With PBE0-D3(BJ), we obtain for the gas-phase reaction SiF3(OtBu) → SiF3(OH) + Me2C=CH2 a modulus of the imaginary harmonic frequency of the transition structure of 984 cm-1, a breaking C-H bond length in the transition state of 1.206 Å, a breaking O-C bond length in the transition state of 2.307 Å and an O-H distance of the forming bond at the TS of 1.524 Å.
With PBE0-D3(BJ), we obtain for the gas-phase reaction MoCp(allyl)(CO)2 + H2 → MoCpH(CO)2 + propene a modulus of the imaginary harmonic frequency of the transition structure of 1477 cm-1, a R(H-H) at the transition state, bond breaking of 1.001 Å, a breaking Mo-C bond length in the transition state of 3.580 Å, a C-H distance of the forming bond at the TS of 1.496 Å and a Mo-H distance of the forming bond at the TS of 1.821 Å.
With PBE0-D3(BJ), we obtain for the gas-phase reaction Ta(OtBu)5 + H2O → Ta(OH)(OtBu)4 + tBuOH a modulus of the imaginary harmonic frequency of the transition structure of 836 cm-1, a breaking O-H bond length in the transition state of 1.237 Å, a breaking Ta-O bond length in the transition state of 2.173 Å, an O-H distance of the forming bond at the TS of 1.178 Å and a Ta-O distance of the forming bond at the TS of 2.195 Å.
With PBE0-D3(BJ), we obtain for the gas-phase reaction SbH2(NiPr2) → SbH2(NHiPr) + propene a modulus of the imaginary harmonic frequency of the transition structure of 1549 cm-1, a breaking C-H bond length in the transition state of 1.595 Å, a breaking N-C bond length in the transition state of 1.539 Å and a N-H distance of the forming bond at the TS of 1.195 Å.
Calculations on the gas-phase reaction ZnH(OtBu) → Zn + tBuOH with PBE0-D3(BJ) yield a modulus of the imaginary harmonic frequency of the transition structure of 1094 cm-1, a breaking Zn-H bond length in the transition state of 1.613 Å, a breaking Zn-O bond length in the transition state of 1.928 Å and an O-H distance of the forming bond at the TS of 1.665 Å.
Calculations on the gas-phase reaction Ti(NEtMe)(OMe)3 → Ti(NHMe)(OMe)3 + C2H4 with PBE0-D3(BJ) yield a modulus of the imaginary harmonic frequency of the transition structure of 885 cm-1, a breaking C-H bond length in the transition state of 1.726 Å, a breaking N-C bond length in the transition state of 1.543 Å and a N-H distance of the forming bond at the TS of 1.139 Å.
With PBE0-D3(BJ), we obtain for the gas-phase reaction Rh(allyl)(chd) + H2 → RhH(chd) + propene (chd: 1,3-cyclohexadiene) a modulus of the imaginary harmonic frequency of the transition structure of 1224 cm-1, a R(H-H) at the transition state, bond breaking of 0.998 Å, a breaking Rh-C bond length in the transition state of 3.249 Å, a C-H distance of the forming bond at the TS of 1.504 Å and a Rh-H distance of the forming bond at the TS of 1.732 Å.
With PBE0-D3(BJ), we obtain for the gas-phase reaction Ga(NHMe)3 → GaH(NHMe)2 + HN=CH2 a modulus of the imaginary harmonic frequency of the transition structure of 595 cm-1, a breaking C-H bond length in the transition state of 1.735 Å, a breaking Ga-N bond length in the transition state of 2.065 Å and a Ga-H distance of the forming bond at the TS of 1.700 Å.
Calculations on the gas-phase reaction TaCl5 + H2 → TaHCl4 + HCl with PBE0-D3(BJ) yield a modulus of the imaginary harmonic frequency of the transition structure of 218 cm-1, a R(H-H) at the transition state, bond breaking of 1.170 Å, a breaking Ta-Cl bond length in the transition state of 2.779 Å, a Cl-H distance of the forming bond at the TS of 1.421 Å and a Ta-H distance of the forming bond at the TS of 1.821 Å.
Calculations on the gas-phase reaction W(OtBu)6 → W(OH)(OtBu)5 + Me2C=CH2 with ωB97M-V yield a modulus of the imaginary harmonic frequency of the transition structure of 511 cm-1, a breaking C-H bond length in the transition state of 1.178 Å, a breaking O-C bond length in the transition state of 2.695 Å and an O-H distance of the forming bond at the TS of 1.643 Å.
Calculations on the gas-phase reaction Ge(NEt2)4 + H2S → Ge(NEt2)3(SH) + HNEt2 with PBE0-D3(BJ) yield a modulus of the imaginary harmonic frequency of the transition structure of 79 cm-1, a breaking S-H bond length in the transition state of 2.111 Å, a breaking Ge-N bond length in the transition state of 2.337 Å, a N-H distance of the forming bond at the TS of 1.027 Å and a Ge-S distance of the forming bond at the TS of 2.630 Å.
Calculations on the gas-phase reaction Hf(NMe2)4 + H2S → Hf(NMe2)3(SH) + HNMe2 with PBE0-D3(BJ) yield a modulus of the imaginary harmonic frequency of the transition structure of 369 cm-1, a breaking S-H bond length in the transition state of 1.488 Å, a breaking Hf-N bond length in the transition state of 2.122 Å, a N-H distance of the forming bond at the TS of 1.553 Å and a Hf-S distance of the forming bond at the TS of 3.087 Å.